Simulation summary

- SrP (P-62m, No. 189), free holes: r²SCAN with spin–orbit coupling (remark: The undoped crystal's own electrons and holes change the coefficient by 10 μV/K or more up to 10¹⁹ per cm³ at 900 K, and the second set's often at heavier doping and lower temperature too. Those values hang on the gap, and on giving electrons and holes the same relaxation time. r2SCAN usually makes a gap too narrow. HSE06 gives these bands a gap of 1.12 eV) maximum power factor divided by relaxation time at 300 K 6.4 ×10¹⁰ W/(m K² s), maximum power factor divided by relaxation time at 600 K 17 ×10¹⁰ W/(m K² s), maximum power factor divided by relaxation time at 900 K 25 ×10¹⁰ W/(m K² s)
- C10H8CdN2O4S (P-421m), electrons: HSE06 with spin–orbit coupling (remark: The electrons are so heavy that they may hop rather than move in bands, which the calculation assumes) maximum power factor divided by relaxation time at 300 K 5.2 ×10¹⁰ W/(m K² s), maximum power factor divided by relaxation time at 600 K 3.8 ×10¹⁰ W/(m K² s), maximum power factor divided by relaxation time at 900 K 2.7 ×10¹⁰ W/(m K² s)
- scheelite hafnium germanate, free holes: HSE06 with spin–orbit coupling maximum power factor divided by relaxation time at 300 K 25 ×10¹⁰ W/(m K² s), maximum power factor divided by relaxation time at 600 K 42 ×10¹⁰ W/(m K² s), maximum power factor divided by relaxation time at 900 K 47 ×10¹⁰ W/(m K² s)
- scheelite-type silver(I) perrhenate, free holes: HSE06 with spin–orbit coupling maximum power factor divided by relaxation time at 300 K 21 ×10¹⁰ W/(m K² s), maximum power factor divided by relaxation time at 600 K 22 ×10¹⁰ W/(m K² s), maximum power factor divided by relaxation time at 900 K 21 ×10¹⁰ W/(m K² s)
- Ba2CaMoO6 (Fm-3m), electrons: r²SCAN with spin–orbit coupling maximum power factor divided by relaxation time at 300 K 15 ×10¹⁰ W/(m K² s), maximum power factor divided by relaxation time at 600 K 39 ×10¹⁰ W/(m K² s), maximum power factor divided by relaxation time at 900 K 57 ×10¹⁰ W/(m K² s)
- Sr6CaZr(BO3)6 (R-3), electrons: r²SCAN with spin–orbit coupling (remark: The electrons are so heavy that they may hop rather than move in bands, which the calculation assumes) maximum power factor divided by relaxation time at 300 K 2.1 ×10¹⁰ W/(m K² s), maximum power factor divided by relaxation time at 600 K 1.8 ×10¹⁰ W/(m K² s), maximum power factor divided by relaxation time at 900 K 1.4 ×10¹⁰ W/(m K² s)
- LaAg$_3$Se$_3$ (R-3, No. 148), electrons in the conduction band: r²SCAN with spin–orbit coupling maximum power factor divided by relaxation time at 300 K 1.8 ×10¹⁰ W/(m K² s), maximum power factor divided by relaxation time at 600 K 4.9 ×10¹⁰ W/(m K² s), maximum power factor divided by relaxation time at 900 K 8.5 ×10¹⁰ W/(m K² s)
- Zr2NiRuBi2 (I-42d), holes: HSE06 with spin–orbit coupling maximum power factor divided by relaxation time at 300 K 13 ×10¹⁰ W/(m K² s), maximum power factor divided by relaxation time at 600 K 38 ×10¹⁰ W/(m K² s), maximum power factor divided by relaxation time at 900 K 60 ×10¹⁰ W/(m K² s)
- SrMgBiF (P4/nmm, No. 129), free holes: r²SCAN with spin–orbit coupling (remark: The undoped crystal's own electrons and holes change the coefficient by 10 μV/K or more up to 10¹⁸ per cm³ at 900 K, and the second set's often at heavier doping and lower temperature too. Those values hang on the gap, and on giving electrons and holes the same relaxation time. r2SCAN usually makes a gap too narrow. HSE06 gives these bands a gap of 0.78 eV) peak relaxation-time-normalized power factor at 300 K with S at least 100 μV K⁻¹ in absolute value 5.4 ×10¹⁰ W/(m K² s), peak relaxation-time-normalized power factor at 600 K with S at least 100 μV K⁻¹ in absolute value 26 ×10¹⁰ W/(m K² s)
- ScWN$_3$ (P2$_1$/m, No. 11), electrons in the conduction band: HSE06 with spin–orbit coupling maximum power factor divided by relaxation time at 300 K 6.7 ×10¹⁰ W/(m K² s), maximum power factor divided by relaxation time at 600 K 21 ×10¹⁰ W/(m K² s), maximum power factor divided by relaxation time at 900 K 36 ×10¹⁰ W/(m K² s)
- Na$_3$AlP$_2$ (Ibam, No. 72), electrons in the conduction band: HSE06 with spin–orbit coupling peak relaxation-time-normalized power factor at 600 K with S at least 100 μV K⁻¹ in absolute value 26 ×10¹⁰ W/(m K² s)
- KHgSb (P6$_3$/mmc, No. 194), electrons in the conduction band: r²SCAN with spin–orbit coupling (remark: The undoped crystal's own electrons and holes change the coefficient by 10 μV/K or more up to 10¹⁸ per cm³ at 300 K, up to 10¹⁹ at 600 K and up to 10¹⁹ at 900 K, and the second set's often at heavier doping and lower temperature too. Those values hang on the gap, and on giving electrons and holes the same relaxation time. r2SCAN usually makes a gap too narrow. HSE06 gives these bands a gap of 0.29 eV) maximum power factor divided by relaxation time at 300 K 4.8 ×10¹⁰ W/(m K² s), maximum power factor divided by relaxation time at 600 K 14 ×10¹⁰ W/(m K² s), maximum power factor divided by relaxation time at 900 K 22 ×10¹⁰ W/(m K² s)
- MgBeTe$_2$ (Pmn2$_1$, No. 31), electrons in the conduction band: r²SCAN with spin–orbit coupling maximum power factor divided by relaxation time at 300 K 6.0 ×10¹⁰ W/(m K² s), maximum power factor divided by relaxation time at 600 K 21 ×10¹⁰ W/(m K² s), maximum power factor divided by relaxation time at 900 K 40 ×10¹⁰ W/(m K² s)
- CaSc$_2$TiO$_6$ (R3, No. 146), electrons in the conduction band: r²SCAN with spin–orbit coupling (remark: The electrons are so heavy that they may hop rather than move in bands, which the calculation assumes) maximum power factor divided by relaxation time at 300 K 15 ×10¹⁰ W/(m K² s), maximum power factor divided by relaxation time at 600 K 16 ×10¹⁰ W/(m K² s), maximum power factor divided by relaxation time at 900 K 14 ×10¹⁰ W/(m K² s)
- KAuSe (Cmcm), holes: r²SCAN with spin–orbit coupling maximum power factor divided by relaxation time at 300 K 8.5 ×10¹⁰ W/(m K² s), maximum power factor divided by relaxation time at 600 K 21 ×10¹⁰ W/(m K² s), maximum power factor divided by relaxation time at 900 K 31 ×10¹⁰ W/(m K² s)
- distrontium stannate (Sr$_2$SnO$_4$) (Cmce, No. 64), electrons in the conduction band: r²SCAN with spin–orbit coupling maximum power factor divided by relaxation time at 300 K 2.6 ×10¹⁰ W/(m K² s), maximum power factor divided by relaxation time at 600 K 7.3 ×10¹⁰ W/(m K² s), maximum power factor divided by relaxation time at 900 K 13 ×10¹⁰ W/(m K² s)
- AgH$_3$C$_5$O$_3$S (P-1, No. 2), electrons in the conduction band: r²SCAN with spin–orbit coupling (remark: The electrons are so heavy that they may hop rather than move in bands, which the calculation assumes) maximum power factor divided by relaxation time at 300 K 4.0 ×10¹⁰ W/(m K² s), maximum power factor divided by relaxation time at 600 K 3.3 ×10¹⁰ W/(m K² s), maximum power factor divided by relaxation time at 900 K 2.5 ×10¹⁰ W/(m K² s)
- silver hexafluorogermanate (Ag$_2$GeF$_6$) (P2$_1$/c, No. 14), electrons in the conduction band: HSE06 with spin–orbit coupling maximum power factor divided by relaxation time at 300 K 3.1 ×10¹⁰ W/(m K² s), maximum power factor divided by relaxation time at 600 K 8.6 ×10¹⁰ W/(m K² s), maximum power factor divided by relaxation time at 900 K 16 ×10¹⁰ W/(m K² s)
- NH$_4$BPO$_4$F (P2$_1$3, No. 198), electrons in the conduction band: r²SCAN with spin–orbit coupling maximum power factor divided by relaxation time at 300 K 3.1 ×10¹⁰ W/(m K² s), maximum power factor divided by relaxation time at 600 K 8.8 ×10¹⁰ W/(m K² s), maximum power factor divided by relaxation time at 900 K 16 ×10¹⁰ W/(m K² s)
- Cs$_2$PoBr$_6$ (Fm-3m, No. 225), free holes: HSE06 with spin–orbit coupling maximum power factor divided by relaxation time at 300 K 18 ×10¹⁰ W/(m K² s), maximum power factor divided by relaxation time at 600 K 25 ×10¹⁰ W/(m K² s), maximum power factor divided by relaxation time at 900 K 26 ×10¹⁰ W/(m K² s)
- CuIn$_3$Sb$_2$Te$_2$ (P-4m2, No. 115), electrons in the conduction band: r²SCAN with spin–orbit coupling (remark: The undoped crystal's own electrons and holes change the coefficient by 10 μV/K or more up to 10¹⁸ per cm³ at 600 K and up to 10¹⁹ at 900 K, and the second set's often at heavier doping and lower temperature too. Those values hang on the gap, and on giving electrons and holes the same relaxation time. r2SCAN usually makes a gap too narrow) maximum power factor divided by relaxation time at 300 K 2.9 ×10¹⁰ W/(m K² s), maximum power factor divided by relaxation time at 600 K 12 ×10¹⁰ W/(m K² s), maximum power factor divided by relaxation time at 900 K 27 ×10¹⁰ W/(m K² s)
- double perovskite Sr$_2$YSbO$_6$, electrons in the conduction band: r²SCAN with spin–orbit coupling peak relaxation-time-normalized power factor at 300 K with S at least 100 μV K⁻¹ in absolute value 4.2 ×10¹⁰ W/(m K² s), peak relaxation-time-normalized power factor at 600 K with S at least 100 μV K⁻¹ in absolute value 27 ×10¹⁰ W/(m K² s)
- Li2Ti6O13 (C2/m), electrons: HSE06 with spin–orbit coupling (remark: The electrons are so heavy that they may hop rather than move in bands, which the calculation assumes) maximum power factor divided by relaxation time at 300 K 11 ×10¹⁰ W/(m K² s), maximum power factor divided by relaxation time at 600 K 13 ×10¹⁰ W/(m K² s), maximum power factor divided by relaxation time at 900 K 15 ×10¹⁰ W/(m K² s)
- KLiPO3F·H2O (P21/c), holes: HSE06 with spin–orbit coupling (remark: The holes are so heavy that they may hop rather than move in bands, which the calculation assumes) maximum power factor divided by relaxation time at 300 K 2.0 ×10¹⁰ W/(m K² s), maximum power factor divided by relaxation time at 600 K 1.5 ×10¹⁰ W/(m K² s), maximum power factor divided by relaxation time at 900 K 1.3 ×10¹⁰ W/(m K² s)